formula & symmetry & system & observed & theory & remark & specific surface energy [J/m²] \\
\hline
HfV3In2C2(11-20) surface & P3m1 & 4.6 Å film & - & HISS & doubtful: it includes the strain energy of another functional's geometry & 1.97 \\
hexagonal ScRuSi(10-10) surface & - & 5.9 Å film & - & HISS+SOC & doubtful: it includes the strain energy of another functional's geometry & 2.56 \\
BaAl2Te4 & P4/nbm & (101) surface, 10.5 Å film & - & WC & doubtful: it includes the strain energy of another functional's geometry & 0.51 \\
V2CGe(11-20) surface & R3m & 4.4 Å film & - & GGA-PBEsol & - & 2.75 \\
V2Mo(110) surface & I4/mmm & 6.4 Å film & - & HSE & doubtful: it includes the strain energy of another functional's geometry & 2.91 \\
Sc5SeS5(010) surface & P-1 & 10.9 Å film & - & OFR2 & doubtful: it includes the strain energy of another functional's geometry & 1.58 \\
HfAlC2(110) surface & P4/mmm & 6.8 Å film & - & PET-OMat-S (machine-learned potential) & - & 1.16 \\
Mg8Rh2Au(001) surface & C2/m & 12.4 Å film & - & HSE & doubtful: it includes the strain energy of another functional's geometry & 1.10 \\
Al2SbBi(110) surface & I-42d & 13.3 Å film & - & vdW-DF2 & doubtful: it includes the strain energy of another functional's geometry & 0.48 \\
BaSbO2Cl(100) surface & Cmcm & 11.6 Å film & - & DFT-LDA & doubtful: it includes the strain energy of another functional's geometry & 0.90 \\
Pb4SnSeTe4(11-20) surface & R-3m & 6.7 Å film & - & optB88-vdW & doubtful: it includes the strain energy of another functional's geometry & 0.56 \\
Pb3Sn2S2Se3(11-20) surface & R3m & 4.2 Å film & - & r²SCAN+rVV10+SOC & doubtful: it includes the strain energy of another functional's geometry & 0.28 \\
YInSnBr6 & P312 & (11-20) surface, 14.8 Å film & - & r²SCAN & - & 0.17 \\
LaMn2SiN(100) surface & Cmcm & 5.7 Å film & - & r²SCAN & not the ground state; doubtful: it includes the strain energy of another functional's geometry & 1.64 \\
CaPd2GeSi(100) surface & I4mm & 6.3 Å film & - & HSEsol+SOC & doubtful: it includes the strain energy of another functional's geometry & 1.24 \\
A15 iron(001) surface & - & 5.0 Å film & Fe (Im-3m): mean surface energy = 1.95 J/m² (in ultra high vacuum or helium) & r²SCAN & - & 2.42 \\